| Compound | Space group | Method | Result |
|---|---|---|---|
| Na2Sr3US6 | C2/m | r2SCAN+rVV10 | maximum local spin magnetic moment μ_spin within a sphere 1.93 μ_B |
| ZnCoTe3O8 | C2 | r2SCAN+U | maximum local spin magnetic moment μ_spin within a sphere 2.58 μ_B; altermagnetic stabilisation energy, min E_other − min EAM -2.6 meV per magnetic atom |
| Ac3PdO6 | P-1 | r²SCAN | maximum local spin magnetic moment μ_spin within a sphere 0.40 μ_B |
| TcHBrCl6 | P1 | r2SCAN+rVV10 | maximum local spin magnetic moment μ_spin within a sphere 1.85 μ_B |
| NiAlW2O8 | P1 | r2SCAN+U | maximum local spin magnetic moment μ_spin within a sphere 1.66 μ_B |
| FeSn(BO3)2 | P-1 | r2SCAN+U | maximum local spin magnetic moment μ_spin within a sphere 3.52 μ_B |
| CuZnF5 | P21/c | r²SCAN | maximum local spin magnetic moment μ_spin within a sphere 1.17 μ_B; altermagnetic stabilisation energy, min E_other − min EAM -9.6 meV per magnetic atom |
| Tl2BiPuS4 | P2/m | r2SCAN+rVV10 | maximum local spin magnetic moment μ_spin within a sphere 4.72 μ_B |
| V2RuGa | Immm | r²SCAN | maximum local spin magnetic moment μ_spin within a sphere 0.78 μ_B |
| LiNiPdF6 | P42nm | r2SCAN+U | maximum local spin magnetic moment μ_spin within a sphere 1.72 μ_B; altermagnetic stabilisation energy, min E_other − min EAM -2.6 meV per magnetic atom |
| FeMoO4 | P2/c | r2SCAN+U | maximum local spin magnetic moment μ_spin within a sphere 3.42 μ_B |
| SrMn2P2 | I4/mmm | r²SCAN | maximum local spin magnetic moment μ_spin within a sphere 3.63 μ_B |